According to r2SCAN+rVV10, C11H12N4S2 (space group P-1) has a me* at 8° from c of 1.6 m0, an electron effective mass m* along a direction tilted 14° from the reciprocal axis a* of 4.0 m0 and a me* at 7° from the (010) plane normal of 15 m0.
According to r2SCAN+U, PbUCl6 (space group P-31c) has an electron mass m* in the basal (ab) plane of 14 m0 and an electron effective mass along c of 8.5 m0.
According to r²SCAN, Na4Bi3InS8 (space group R-3m) has an electron mass m* in the basal (ab) plane of 0.34 m0 and an electron effective mass along c of 0.42 m0.
According to r²SCAN, Na3AuIn3O8 (space group C2/m) has an electron mass 15° off the a-axis of 0.70 m0, an electron effective mass along b of 1.6 m0 and an electron m* at 15° relative to the a–b plane normal of 2.2 m0.
According to r²SCAN, Rb2Na3IO6 (space group C2/m) has an effective mass mn* for electrons 6° away from [101] of 0.46 m0, an electron effective mass along [10−1] of 0.53 m0 and an electron effective mass along b of 0.54 m0.
According to r²SCAN, La3AgSiSe7 (space group P63) has an electron mass m* in the basal (ab) plane of 1.5 m0 and an electron effective mass along c of 0.70 m0.
At the r2SCAN+rVV10 level, RbHg2UCl6 (space group P-3m1) shows an electron mass m* in the basal (ab) plane of 20 m0 and an electron effective mass along c of 32 m0.
At the r2SCAN+rVV10 level, ScSeAt (space group Pmmn) shows an electron effective mass along b of 1.3 m0, an electron effective mass along a of 1.4 m0 and an electron effective mass along c of 5.4 m0.
At the r2SCAN+rVV10 level, Y7RhBr12 (space group R-3) shows an electron mass m* in the basal (ab) plane of 5.0 m0 and an electron effective mass along c of 2.1 m0.
According to r2SCAN+U, SrWF5 (space group C2/c) has an electron effective mass along c of 0.50 m0, an electron effective mass along b of 0.64 m0 and an effective mass of electrons normal to the (100) plane of 0.79 m0.
At the r2SCAN+U level, PdCrF6 (space group P-1) shows a me* at 19° from c of 15 m0.
According to r2SCAN+rVV10, C18H15ClN2O2S (space group P-1) has an effective mass mn* for electrons 14° away from [1−10] of 3.2 m0, an effective mass mn* for electrons 11° away from [111] of 15 m0 and an effective mass mn* for electrons 23° away from [01−1] of 20 m0.